DFT results

We ran Boltzmann equation in the hybrid HSE06 on Sc6IrO12 (#148) (temperature: 300) and found that its phonon ⟨Γ/ω⟩ at 300 K (HSE06, BTE) is 2.37 % and its ratio of coherences' conductivity κC to total lattice thermal conductivity at 300 K (Boltzmann equation, HSE06) is 11.96 %.
When magnesium metagermanate ilmenite is calculated with hybrid DFT (HSE06), the lattice contribution to the a-axis thermal conductivity at 300 K (HSE06 + BTE) is 17.57 W/(m·K), the lattice contribution to the thermal conductivity along b at 300 K (Boltzmann transport, HSE06 hybrid functional) is 17.57 W/(m·K), the lattice thermal conductivity along the c axis at 300 K (BTE, HSE06) is 13.64 W/(m·K), the Λ at κ_cum/κL = 0.5 (HSE06 phonon BTE, 300 K) is 61.9 nm, the mean phonon thermal conductivity κph at 300 K for isotopically pure material (Boltzmann transport, HSE06) is 16.69 W/(m·K) and the four-phonon scattering fraction for heat-carrying phonons at 300 K (BTE, HSE06) is 3.1 %.